First-principles data

In experiments on GeO4Zn2 (willemite, R-3), the band gap is 4.6 eV. Within r²SCAN+rVV10, GeO4Zn2 (No. 74) is found to have a calculated smallest direct gap of 2.019 eV.